Q: What does PBEsol+U give for MnSe in R-3m (+2% biaxial strain in the (0001) plane) (remark: doubtful: it includes the strain energy of another functional's geometry)?
A: The E(ε) − E(0) is 1.528 meV atom⁻¹.

Task: estimate the PET-OMat-S (machine-learned potential) result for Co2Ni2SiGe in Pm (+1.5% uniaxial strain along [001]).
Answer: volume per atom 11.3 Å³/atom